We ran PET-OMat-S (machine-learned potential) on WTiO4 (Cmmm) (+3% shear strain between [010] and [100]) (remark: doubtful: it relaxed to a cell whose proportions differ from the given one's by over 8%) and found that its energy relative to the unstrained cell is 1.264 meV/atom and its shear stress is 1.148 GPa.
When α-cesium lead tribromide (sheared by +1.8% between the [110] and [001] axes) is calculated with DFT-PBE, the energy relative to the unstrained cell is 0.150 meV/atom and the shear stress is 0.079 GPa.
When A7 elemental antimony (uniaxial strain ∥ [112̄0]: +1.5%, transverse dimensions constant) is calculated with DFT-r2SCAN, the energy relative to the unstrained cell is 2.115 meV/atom and the uniaxial stress, positive in tension is 1.383 GPa.
We ran PET-MAD-S 1.6 (machine-learned potential) on scandium (R3̄m) ((0001) in-plane biaxial strain of -1%) and found that its energy relative to the unstrained cell is 1.723 meV/atom and its mean in-plane stress, positive in tension is -1.103 GPa.
We ran MACE-MPA-0 (machine-learned potential) on W2Mn3Si (P63/mmc) (-3.6% uniaxial strain along [0001], other dimensions held) and found that its energy relative to the unstrained cell is 21.38 meV/atom and its uniaxial stress, positive in tension is -16.39 GPa.
When Ga3PAs2 (Pmm2) (+3% biaxial strain in the (100) plane, other dimensions held) is calculated with PET-OMat-S (machine-learned potential), the energy relative to the unstrained cell is 18.91 meV/atom and the mean in-plane stress, positive in tension is 4.153 GPa.
When ordered Ge₀.₇₅Si₀.₂₅ (Cm) ((001) in-plane biaxial strain of +3%, no out-of-plane cell relaxation) is calculated with DFT-PBEsol (remark: doubtful), the energy relative to the unstrained cell is 21.14 meV/atom.
When CsSnClIBr (P4/mmm) (+1.2% uniaxial strain along [100]) is calculated with DFT-PBE (remark: doubtful), the energy relative to the unstrained cell is 0.649 meV/atom.
We ran DFT-PBEsol on ordered Ga₀.₅Al₀.₅Sb (R3m) (uniaxial strain ∥ [112̄0]: -4.5%, transverse dimensions constant) and found that its energy relative to the unstrained cell is 19.61 meV/atom and its uniaxial stress, positive in tension is -4.935 GPa.
When Cu (Fm-3m) (+2.4% uniaxial strain along [111]) is calculated with CHGNet 0.3.0 (machine-learned potential), the energy relative to the unstrained cell is 3.047 meV/atom and the uniaxial stress, positive in tension is 3.373 GPa.
When ordered Cd₀.₅Zn₀.₅S (Pm) ((001) in-plane biaxial strain of +1.5%, no out-of-plane cell relaxation) is calculated with Stillinger-Weber (force field), the energy relative to the unstrained cell is 5.299 meV/atom and the mean in-plane stress, positive in tension is 2.487 GPa.
We ran PET-OMAD-S (machine-learned potential) on Y₃ScIn₂N₆ (Pmmm) ((001) in-plane biaxial strain of +2%) and found that its energy relative to the unstrained cell is 11.51 meV/atom and its mean in-plane stress, positive in tension is 6.814 GPa.
We ran DFT-PBEsol on KSc₂AgO₄ (C2/m) (uniaxial strain ∥ [100]: +3%, transverse dimensions constant) and found that its energy relative to the unstrained cell is 4.250 meV/atom and its uniaxial stress, positive in tension is 3.575 GPa.
We ran DFT-PBEsol on NiFe (R3̄m) ((0001) in-plane biaxial strain of +1.5%) (remark: doubtful) and found that its energy relative to the unstrained cell is 6.024 meV/atom.
When ordered In₀.₁Ga₀.₁Al₀.₈As (Cm) ((100) in-plane biaxial strain of -1%) is calculated with PET-OMat-S (machine-learned potential), the energy relative to the unstrained cell is 2.037 meV/atom and the mean in-plane stress, positive in tension is -1.371 GPa.
When InGa3Te2Se2 (P3m1) (-0.8% biaxial strain in the (0001) plane) is calculated with PBE+D3(BJ), the energy relative to the unstrained cell is 1.103 meV/atom and the mean in-plane stress, positive in tension is -0.721 GPa.
We ran Stillinger-Weber (force field) on wurtzite zinc telluride ((0001) in-plane biaxial strain of +1%, no out-of-plane cell relaxation) and found that its energy relative to the unstrained cell is 2.081 meV/atom and its mean in-plane stress, positive in tension is 1.169 GPa.
When Ta₃Al₅ (Pmmm) (sheared by +1.8% between the [010] and [100] axes) is calculated with PET-OMAD-S (machine-learned potential), the energy relative to the unstrained cell is 1.830 meV/atom and the shear stress is 2.033 GPa.
We ran DFT-PBEsol on hydrophilite (calcium dichloride) ((100) in-plane biaxial strain of +2%, no out-of-plane cell relaxation) and found that its energy relative to the unstrained cell is 4.929 meV/atom and its mean in-plane stress, positive in tension is 1.411 GPa.
When GeHf₂O₆ (C2) ((100) in-plane biaxial strain of +3.6%) is calculated with DFT-PBE, the energy relative to the unstrained cell is 7.283 meV/atom and the mean in-plane stress, positive in tension is 2.157 GPa.
We ran SevenNet-0 (machine-learned potential) on ordered K₃Ta₀.₅Nb₀.₅Se₈ (C2) ((001) in-plane biaxial strain of +1%) and found that its energy relative to the unstrained cell is 0.057 meV/atom and its mean in-plane stress, positive in tension is 0.006 GPa.
When Ta₃Ge₂Si₄ (C2) (uniaxial strain ∥ [100]: -2%) is calculated with PET-OMat-S (machine-learned potential), the energy relative to the unstrained cell is 5.489 meV/atom and the uniaxial stress, positive in tension is -5.961 GPa.
We ran rVV10 on CaSe₂ (I4/mmm) (uniaxial strain ∥ [001]: +3%, transverse dimensions constant) and found that its energy relative to the unstrained cell is 2.519 meV/atom and its uniaxial stress, positive in tension is 0.938 GPa.
We ran SevenNet-0 (machine-learned potential) on CrVBi₂ (P3̄m1) ((0001) in-plane biaxial strain of -0.8%) (remark: doubtful: it relaxed to a cell whose proportions differ from the given one's by over 8%) and found that its energy relative to the unstrained cell is 0.521 meV/atom and its mean in-plane stress, positive in tension is -0.437 GPa.